DFT results

DFT (r2SCAN) run on Er2O2CN2 in P-3m1, No. 164 finished: enthalpy of formation = -2.45 eV atom⁻¹
DFT (r2SCAN) run on Fe5Na3O8 in P1, No. 1 finished: enthalpy of formation = -1.64 eV atom⁻¹
r2SCAN+rVV10 run on VO2H in Pna21, No. 33 finished: enthalpy of formation = -2.11 eV atom⁻¹
DFT (r2SCAN) run on ZnMgBaN2 in P-3m1, No. 164 finished: enthalpy of formation = -0.55 eV atom⁻¹
r2SCAN+rVV10 run on CuCoP2S6 in P-31c finished: enthalpy of formation = -0.32 eV atom⁻¹
hybrid DFT (HSE06) run on ordered ZnSe0.25S0.75 in P-43m, No. 215 finished: enthalpy of formation = -0.94 eV atom⁻¹
r2SCAN+U run on FeCoBa2O6 in R-3m, No. 166 finished: enthalpy of formation = -2.05 eV atom⁻¹
DFT-PBE run on Al2IrLi in Fm-3m, No. 225 finished: enthalpy of formation = -0.72 eV atom⁻¹